{"compound": "the reaction Ru(acac)3* → Ru(CH3C(O)CHC(CH2)O)(acac)2* + H* on Ru(0001) precovered with 15.7 Si per nm²", "system": "1.59 nm² cell, acac: acetylacetonate", "method": "harmonic transition-state theory on r2SCAN+rVV10//rev-vdW-DF2", "remark": "the same calculation in rev-vdW-DF2 missed its lab check on clean surfaces' barriers; the search may have missed a lower arrangement of the layer", "log10 of the forward rate constant in s⁻¹ (200 °C)": 6.6, "log10 of the forward rate constant in s⁻¹ (300 °C)": 7.6, "log10 of the forward rate constant in s⁻¹ (400 °C)": 8.3, "log10 of the backward rate constant in s⁻¹ (300 °C, per site at unit coverages)": -18.0, "log10 of the reaction probability per collision from the gas (300 °C)": -1.4}
{"compound": "reaction MoH2Cp2* + O* → MoH2(cyclo[CCHCHCHCH])(Cp)* + OH* on Mo(110)", "method": "harmonic transition-state theory on r2SCAN+rVV10//rev-vdW-DF2", "remark": "the same calculation in rev-vdW-DF2 missed its lab check on barriers; an adsorbate's ring lies on the surface, and has nearly left its metal", "log10 of the forward rate constant in s⁻¹ (200 °C, per site at unit coverages)": -3.9, "log10 of the forward rate constant in s⁻¹ (300 °C, per site at unit coverages)": -0.9, "log10 of the forward rate constant in s⁻¹ (400 °C, per site at unit coverages)": 1.1, "log10 of the backward rate constant in s⁻¹ (300 °C, per site at unit coverages)": 2.1}
{"compound": "reaction Rh(CH2CHCHCH2)(Cp)* → Rh(cyclo[CCHCHCHCH])(CH2CHCHCH2)* + H* on Rh(111) precovered with 7.6 CO per nm²", "system": "simulation cell of 1.57 nm² in the surface plane", "method": "harmonic transition-state theory on rev-vdW-DF2", "remark": "this method missed its lab check on clean surfaces' barriers; an adsorbate's ring lies on the surface, and has nearly left its metal; the barrier may be too low, as DFT didn't follow the whole path; may be too fast, as any rise to the separated fragments isn't counted", "log10 of the forward rate constant in s⁻¹ (200 °C)": 5.8, "log10 of the forward rate constant in s⁻¹ (300 °C)": 7.1, "log10 of the forward rate constant in s⁻¹ (400 °C)": 8.0}
{"compound": "N₂H₄(ad) → NH₂NH(ad) + H(ad) on EtCp/Ir(111) (EtCp precoverage 1.9 × 10¹⁴ cm⁻²)", "system": "simulation cell of 1.61 nm² in the surface plane", "method": "harmonic transition-state theory on RPBE//rev-vdW-DF2", "log10 of the forward rate constant in s⁻¹ (200 °C)": 2.8, "log10 of the forward rate constant in s⁻¹ (300 °C)": 4.4, "log10 of the forward rate constant in s⁻¹ (400 °C)": 5.5, "log10 of the backward rate constant in s⁻¹ (300 °C, per site at unit coverages)": 2.4}
{"compound": "the reaction Al(N(CH3)2)3* → Al(N(CH3)2)2* + N(CH3)2* on Al/Ni-terminated NiAl(110) precovered with 2.4 dmap per nm²", "system": "1.64 nm² cell, dmap: 1-dimethylamino-2-propoxide", "method": "harmonic transition-state theory on RPBE//rev-vdW-DF2", "remark": "the surface itself rearranges; the layer rearranges into a higher form than its reference, and a lower one may exist; the layer has a lower arrangement that the search missed; may be too fast, as any rise to the separated fragments isn't counted; the reactant is unbound in this method, so this means little", "log10 of the forward rate constant in s⁻¹ (200 °C)": 6.0, "log10 of the forward rate constant in s⁻¹ (300 °C)": 7.3, "log10 of the forward rate constant in s⁻¹ (400 °C)": 8.2}
{"compound": "cyclo[CH₂CH₂CH₂CHCH]* → cyclo[CH₂CH₂CHCHCH]* + H* on Al/Ru-terminated RuAl(110)", "method": "harmonic transition-state theory on optB88-vdW//rev-vdW-DF2", "remark": "the same calculation in rev-vdW-DF2 missed its lab check on barriers", "log10 of the forward rate constant in s⁻¹ (200 °C)": 10.0, "log10 of the forward rate constant in s⁻¹ (300 °C)": 10.6, "log10 of the forward rate constant in s⁻¹ (400 °C)": 11.0, "log10 of the backward rate constant in s⁻¹ (300 °C, per site at unit coverages)": 8.0, "log10 of the reaction probability per collision from the gas (300 °C)": 0.0}